DFT results

Calculations on the O_i–H_i pair in indium gallium zinc oxide [P2/m] (Ga and Zn ordered in rows, charge -1, atom: Ga with 6 O at 1.92 to 2.11 Å, 1.9 Å from the defect) with r²SCAN yield a Bader charge of Ga (ground state) of 1.97 e and a change in the Bader charge of Ga (from the perfect crystal) of 0.04 e.